| formula | space group | system | method | remark | result |
|---|---|---|---|---|---|
| SiH3CH3 adsorbed on Si-terminated tetragonal WSi2(112) precovered with 18.5 W per nm² | - | 1.24 nm² cell | optB88-vdW//rev-vdW-DF2 | the same calculation in rev-vdW-DF2 missed its lab check on clean surfaces; an adsorbed state may be short-lived; it may split as it lands; the layer is metastable; it binds differently on the clean surface | adsorption energy relative to that on the clean surface (positive = destabilized) -2.40 eV |
| clean Si0.5Ge0.5(100)-p(2×2) with buckled dimers | - | C atom (bonded to 2 H and C, and to Si of the surface) of intact adsorbed C2H4, coverage 0.82 per nm² | r2SCAN+rVV10 | one random arrangement of the alloy | C-H bond distance 1.09 Å; d_C-C 1.55 Å; C–Si bond length to the surface 1.94 Å; perpendicular height above the outermost heavy atom of the adsorbate-free substrate 1.4 Å |
| HfZrO4 | Pc | La on Zr's site next to Sc on Hf's site, polar orthorhombic phase, Hf and Zr in alternate (001) planes, charge -1, spin 1/2, about C1 symmetry, nucleus: O with 1 O at 2.09 Å, 1 Hf at 2.16 Å, 2 Zr at 2.18 to 2.23 Å and 1 Sc at 2.40 Å, 2.09 Å from the atom with the most spin | hybrid DFT (HSE06) | this charge is never the stable one | principal component of A(¹⁷O) with the smallest absolute value -12.4 MHz; ¹⁷O A-tensor eigenvalue of intermediate magnitude -12.9 MHz; ¹⁷O principal hyperfine coupling constant (largest in magnitude) -203 MHz; A_iso^core(¹⁷O) 54.4 MHz |
| gaseous InMe2(iPr-amd) | - | name: (N,N'-diisopropylacetamidinato)dimethylindium | G0W0@ωB97X-D3(BJ)//ωB97X-D3(BJ) | not checked against measurements | ionisation energy of occupied level 26, counted from the highest, degenerate levels grouped 23.5 eV; ionisation energy of occupied level 27, counted from the highest, degenerate levels grouped 23.6 eV; ionisation energy of occupied level 28, counted from the highest, degenerate levels grouped 24.9 eV; ionisation energy of occupied level 29, counted from the highest, degenerate levels grouped 26.7 eV; ionisation energy of occupied level 30, counted from the highest, degenerate levels grouped 28.8 eV |
| InGaZnO4 quenched into the amorphous state at 3 K ps⁻¹ | - | O atom (bonded to 1 In, 1 Ga and 1 Zn; 2.57 Å from the defect) at an O vacancy holding one H (charge -1; as H on metal; the missing O was bonded to 2 In and 2 Zn; nearest metals In at 1.7 Å, Zn at 1.9 Å, In at 2.1 Å, Zn at 2.4 Å and Ga at 3.4 Å) | DFT (r2SCAN) | such values missed their lab check; a learned potential made the glass; it may ionize in a larger cell; metals trap two of the electrons, and in HSE06 such forms are almost never as stable as charge +1 | ¹⁷O QCC (C_Q) 4.45 MHz; electric field gradient asymmetry parameter 0.42 |
| non-crystalline In–Ga–Zn oxide with [In]:[Ga]:[Zn] = 1:1:2 | - | O atom (bonded to 2 Ga and 1 Zn; 2.65 Å from the defect) at an O vacancy with one H 3.1 Å away (charge -1; as H on metal; the missing O was bonded to 2 Ga and 1 Zn; the metals nearest to the vacant site are In at 1.8 Å, Zn at 2.1 Å, Ga at 2.7 Å, In at 3.0 Å and Ga at 3.1 Å) | HSE06 on r2SCAN geometries | such values missed their lab check; a learned potential made the glass; it may ionize in a larger cell; metals trap two of the electrons, and in HSE06 such forms are almost never as stable as charge +1 | ¹⁷O QCC (C_Q) -3.87 MHz |
| CF2 adsorbed on bare amorphous HfO2 | - | coverage 0.84 per nm², intact | RPBE-D3//r2SCAN+rVV10 | not checked against measurements; one small patch, and a learned potential made the glass; at best metastable, as a reacted form is lower in r2SCAN+rVV10 | E_ads (negative for stable adsorption) -1.66 eV |
| reaction Al(Me-amd)(CH3)2* → Al(CH3)2* + Me-amd* on Al/Cu-terminated θ-CuAl2(101) | - | Me-amd: N,N'-dimethylacetamidinate | RPBE//rev-vdW-DF2 | the reactant is unbound in this method, so this means little | reaction barrier measured from the adsorbed reactant 0.17 eV |
| AuAl | P2_1/m, No. 11 | (Va_Al + O_i) complex, vacancy on the 2e Al site whose nearest neighbor is Au at 2.59 Å, cell with β = 92° | DFT (PBEsol) | not checked against measurements; a lower pair with a displaced host atom isn't counted; only metastable, as the same atoms are lower as a pair | formation energy relative to the most stable O site in the extreme Au-rich limit, where a native defect has zero formation energy 1.34 eV; formation energy relative to the most stable O site in the extreme Al-rich limit, where a native defect has zero formation energy 3.25 eV; relative formation energy of O (most stable site = 0) at chemical potentials midway between the two limits 2.30 eV |
| reaction Ru(CH3)Cp(CO)2* + H* → RuCp(CO)2* + CH4* on Ru(0001) precovered with 10.1 H per nm² | - | 1.59 nm² cell | rev-vdW-DF2 | this method missed its lab check on clean surfaces' barriers; the search may have missed a lower arrangement of the layer | Ea relative to separately adsorbed reactants 1.17 eV |
| (101) surface of α-cristobalite SiO2 with 4.9 Q³ silanols/nm² | - | band of the torsion of OH bonded to B (mixed with the torsion of OH bonded to Si; the higher in wavenumber of 2 such; one mode per cell) at the reacting site before the step B-O-H* + Hf(NMe2)4 → B-O-Hf(NMe2)3* + HNMe2 (earlier: BCl3 binds at O-H and loses Cl as HCl, then H2O replaces the grafted group's Cl with OH, releasing HCl (twice)), 1.6 nm² cell | DFT (PBEsol) | not checked against measurements | IR intensity per cell with the field normal to the surface 0.0 km/mol |
| adsorbate-free Nb(110) surface | - | ordered monolayer of the carboxylic acid C9H18O2 (R-COOH → RCOO* + ½ H2, R = octyl), 5.21 molecules per nm², 2 per cell | rev-vdW-DF2 | a carboxylate has bent over, and binds through its carbon too | gauche defect count of the molecular tails 0 per cell; mean count of surface attachment bonds 8.5 per molecule; average distance from the adsorbate's O to the surface Nb atoms it is bonded to 2.26 Å; average distance from the adsorbate's C to the surface Nb atoms it is bonded to 2.49 Å |
| Al at the coincidence interface of Cu(111) with two sheets of 2H-MoS2 | - | substituting for Cu 3.1 Å from the interface plane, one solute atom per 1.04 nm², matched at 19:12 surface cells, rotated by 6.6°, MoS2 strained by -0.2% and -0.2% | r2SCAN+rVV10 | not checked against measurements; an idealized interface, with no sites tried inside the MoS2 | segregation energy ΔE_seg from a bulk Cu substitutional site (negative if bound) 0.06 eV |
| the gas-phase ligand exchange AlH(C2H5)2 + SiH4 → AlH2(C2H5) + SiH3CH2CH3 | - | - | CCSD(T)//ωB97X-D3(BJ) | not checked against measurements | activation enthalpy ΔH‡ at 298 K for the singlet pathway from isolated reactants 88.1 kJ/mol |
| Li+V co-substituted AlN in the zinc blende structure (cation site fractions: Li 8.33%, V 8.33%) | - | stress-free, one quasi-random Al40Li4V4N48 cell | r2SCAN+rVV10 | an electronic state is unsure | average Bader charge of Al 2.49 e; average Bader charge of V 1.98 e; average Bader charge of Li 0.87 e; average Bader charge of N -2.31 e |
| a-Ga-Zn-O (cation ratio Ga:Zn = 1:5) | - | O atom (bonded to 1 Ga and 3 Zn; 3.59 Å from the defect) at interstitial H (charge -1; as a hydroxyl; nearest metals Zn at 2.4 Å, Ga at 2.4 Å, Zn at 2.5 Å, Zn at 2.7 Å and Zn at 2.7 Å) | DFT (r2SCAN) | such values missed their lab check; a learned potential made the glass; metals trap two of the electrons, and in HSE06 such forms are almost never as stable as charge +1; includes a lasting rearrangement of the glass | ¹⁷O QCC (C_Q) -3.87 MHz; electric field gradient asymmetry parameter 0.89 |
| Si–H bond breaking in the silicon cluster model SiH2(SiH3)–H by the OH⁻ anion and N(CH3)4⁺ cation in aqueous solution | - | 3 further explicit waters, etchant at 1 mol/L, its parts already together, associative path | ωB97M-V/SMD//B3LYP-D4 | this method missed its lab check | ΔGRC relative to isolated reactants (T = 25 °C) 27.4 kJ/mol; G_rel of the 1st TS (forming Si–O bond, 25 °C, zero at separated reactants) 45.6 kJ/mol; G_rel of the intermediate (adduct, 25 °C, separated reactants as reference) 29.7 kJ/mol; free energy of the second transition state (Si–H bond breaking and hydrogen transfer) with respect to the isolated reactants at 25 °C 64.0 kJ/mol; Gibbs free energy change from the separated reactants to the product complex at 25 °C -59.7 kJ/mol |
| gas-phase ligand swap Sc(N(CH3)2)3 + SiH2Cl2 → Sc(N(CH3)2)2Cl + SiH2ClN(CH3)2 | - | - | ωB97X-D3(BJ) | - | length of the first reactant's scandium–nitrogen bond undergoing reaction 2.00 Å; Mayer bond order of the reacting Sc-N bond in the first reactant 0.88; Sc partial charge in the first reactant (Hirshfeld scheme) 0.68 e; r(Si-Cl) for the reacting bond of reactant 2 2.04 Å; Mayer bond order of the reacting Si-Cl bond in the second reactant 1.18; Hirshfeld atomic charge q(Si) in the second reactant 0.35 e |
| reaction RuCl2(CO)3* → RuCl2(CO)2* + CO* on Ru/Si-terminated CsCl-type RuSi(110) precovered with 10.3 H per nm² | - | 0.97 nm² cell | RPBE//rev-vdW-DF2 | - | reaction barrier measured from the adsorbed reactant 0.21 eV; Ea,app (from the gas-phase reactant) 0.08 eV; ETS(covered) − ETS(clean), both relative to the gas phase 0.91 eV |
| rhodium aluminide (RhAl) | Pm-3m, No. 221 | vacancy-mediated migration of La, on Rh's site, paired with a vacancy of Rh | optB86b-vdW on r2SCAN geometries | not checked against measurements; may not be converged with the cell's size; the host rearranges differently round the pair and the lone vacancy | impurity–vacancy binding energy (positive if attractive) 0.60 eV |
| zinc-blende GaAs | F-43m | As on Ga's site next to S on As's site, charge +1, C3v symmetry | DFT (r2SCAN) | - | mean S–Ga distance over 3 neighbors of the defect S atom in a 64-site cell with one k-point 2.355 Å; total spin magnetic moment 0 μB |
| the aqueous cleavage of the Hf-O bond of HfF3-OHf(OH)3 (a cluster model of HfO2) by acid hydrolysis with H3O⁺ | - | 3 further explicit waters, etchant at 1 mol/L, hydrolysis | r2SCAN-D4/SMD//B3LYP-D4 | this method missed its lab check; includes the metal's uptake of water; the metal may hold too few waters; forms with a further bridge, which can be much lower, were left out | ΔGRC relative to isolated reactants (T = 25 °C) -140.9 kJ/mol; G(TS) − ΣG(isolated reactants) for Hf–O bond cleavage at 25 °C -74.6 kJ/mol; Gibbs free energy change from the separated reactants to the product complex at 25 °C -103.5 kJ/mol |
| normal Al-O bond near the interface of a-Al2O3 on a WSe2 monolayer | - | 1.8 Å into the amorphous Al2O3 from interface 1, total charge 0, reaction: among the atoms of Al-O + HF, a step that breaks Al-O and O-H and forms Al-F and O-H | RPBE | one path at one site in one model; may include a change elsewhere in the stack; not checked against measurements | ΔE_rxn 0.58 eV |
| non-crystalline In–Ga–Zn oxide with [In]:[Ga]:[Zn] = 1:4:1 | - | Zn atom (bonded to 5 O at 1.97 to 2.19 Å), defect-free, quenched sample 4 | LAK on r2SCAN geometries | such values missed their lab check; a learned potential made the glass | ⁶⁷Zn NQCC (C_Q) 21.0 MHz |